Computed values

In$_3$RhMg$_{12}$ (space group P4/mmm, #123), substitutional thallium impurity at the indium site (site 2 of 2), 1/6 substitution | hybrid DFT (HSE06) | density of states within about 0.4 eV of the Fermi level 0.376 states/eV per atom
Na$_3$Ba$_3$PBi$_2$ (space group P$\bar{6}$2m, #189), (10$\bar{1}$0) slab, 7.2 Å thick film | hybrid DFT (HSE06) | theoretical smallest direct gap 0.464 eV
LaNaRb$_2$F$_6$ (space group I4/m, #87), (100) slab, 6.3 Å thick film | DFT-PBEsol | surface energy 0.3 J/m²
HfSnS4 (space group P21/m), sheet, 1 layer | SevenNet-0+D3(BJ) (machine-learned potential) | cleavage energy 0.3 J/m²
SnGe (space group Cm, #8), substitutional arsenic impurity at the germanium site (next to 2 Ge and 2 Sn), 1/18 substitution | hybrid DFT (HSE06) | substitution energy 0.2 eV
Zn$_2$Cu$_2$PdTi$_2$ (space group R$\bar{3}$m, #166) | r2SCAN+D3(BJ) | density of states within about 0.4 eV of the Fermi level 0.457 states/eV per atom | spin polarisation near the Fermi level 1.57 % | largest spin moment on one atom 0.482 μB
LaCN2F (space group P21/m) | hybrid DFT (HSE06) | shortest distance between two atoms 1.221 Å
NiZr$_2$S$_4$ (space group Cm, #8) | SevenNet-l3i5 (machine-learned potential) | energy of formation -1.3 eV per atom
Mo$_2$TiS$_3$Se$_3$ (space group Cm, #8), substitutional bismuth impurity at the sulfur site (next to 1 Mo and 2 Ti), 1/9 substitution | HSE06+D3(BJ) (remark: doubtful: a missing or small moment may come from starting with too little spin, or none) | theoretical gap between filled and empty levels 0.000 eV
Pt$_3$Ir (space group Pm$\bar{3}$m, #221), (111) slab, 13.5 Å thick film | DFT-PBEsol (remark: doubtful) | density of states within about 0.2 eV of the Fermi level 1.692 states/eV per atom
Ga$_2$CoFe$_4$ (space group R$\bar{3}$m, #166) | PET-OMat-S (machine-learned potential) | shear modulus (Hill average) 66.40 GPa | Young's modulus (Hill average) 172.6 GPa | elastic constant C11 264.2 GPa | elastic constant C12 84.34 GPa | elastic constant C13 74.79 GPa | elastic constant C33 297.4 GPa
WTa$_3$O$_6$ (space group R3, #146), substitutional hafnium impurity at the tantalum site (site 3 of 3), 1/12 substitution | r2SCAN+rVV10+SOC (remark: doubtful: the cells may differ in a second way, such as a distortion that only some of them made, so their differences needn't come from the stated change) | density of states within about 0.4 eV of the Fermi level 0.319 states/eV per atom
La$_2$AsTe (space group P4/mmm, #123), (110) slab, 9.4 Å thick film | hybrid DFT (HSE06) | theoretical band gap 0.0 eV
Ga$_4$PBiSb$_2$ (space group P$\bar{4}$2m, #111) | PET-OMat-S (machine-learned potential) | shear modulus (Hill average) 28.24 GPa | Young's modulus (Hill average) 70.32 GPa | highest zone-centre vibration of the computed cell 281.9 cm⁻¹ | energy of mixing from Ga4PBi3 and Ga4PSb3 in the P-43m structure 4.769 meV/atom | Poisson's ratio (Hill average) 0.245 | longitudinal speed of sound in a polycrystal 3.873 km/s
Al$_2$CrHf$_3$C$_2$ (space group P3m1, #156), neutral oxygen interstitial, 32-atom supercell | DFT (r2SCAN) | density of states within about 0.4 eV of the Fermi level 0.333 states/eV per atom | spin polarisation near the Fermi level 10.63 % | net spin moment of the cell 7.802 μB | largest spin moment on one atom 2.188 μB
NbCs$_2$SeCl$_5$ (space group I4mm, #107) | PET-OMAD-S+D3(BJ) (machine-learned potential) (remark: without LO-TO splitting) | top optical phonon 335 cm⁻¹
W$_3$V$_{13}$ (space group Amm2, #38), substitutional titanium impurity at the tungsten site (next to 12 V and 2 W), 1/6 substitution | DFT (r2SCAN) | lattice constant a 6.053 Å | lattice constant b 8.500 Å | lattice constant c 8.570 Å | mean distance from the doped site to its 14 nearest neighbours 2.801 Å | change in volume per atom 0.103 %
USb (space group Fm$\bar{3}$m, #225), (110) slab, 8.6 Å thick film | DFT-PBEsol | theoretical band gap 0.0 eV [observed: bulk USb (NaCl type, Fm-3m): band gap 0 eV (metallic, no gap)]
NbScO$_4$ (space group C2/c, #15), (010) slab, 15.7 Å thick film | hybrid DFT (HSE06) | mean distance to the nearest neighbour 1.914 Å | distance between the film's outermost nuclei 15.34 Å | shortest distance between two atoms 1.839 Å
Ta2MoCN2 (space group Pm) | PBEsol+DMFT | largest lasting moment of a d shell in the paramagnet 0.047 μB | largest instantaneous moment of a d shell 1.693 μB | mass enhancement of the quasiparticles 1.049
Sr2Ir2Si (space group C2/c) | DFT (r2SCAN) | shortest distance between two atoms 2.434 Å
ZnAgYLa (space group F$\bar{4}$3m, #216) | HISS | density of states within about 0.4 eV of the Fermi level 0.675 states/eV per atom
WNbSe$_3$Te (space group P3m1, #156), neutral tellurium vacancy (site 2 of 2), 48-atom supercell | DFT (r2SCAN) (remark: doubtful: the cells may differ in a second way, such as a distortion that only some of them made, so their differences needn't come from the stated change) | density of states within about 0.4 eV of the Fermi level 0.410 states/eV per atom
Zn$_2$Ti$_3$O (space group P4$_1$32, #213), substitutional aluminum impurity at the zinc site, 1/8 substitution | hybrid DFT (HSE06) | substitution energy -0.8 eV